Simulation summary

anatase-type ZrO2 (I41/amd), (001) surface, 5.4 Å film by LDA -> electron affinity 2.88 eV; vs experiment: ZrO2 (phase not stated): electron affinity = 2.07 eV
M-type LuTaO₄(010) surface, d_slab = 5.4 Å by PBE -> electron affinity 3.16 eV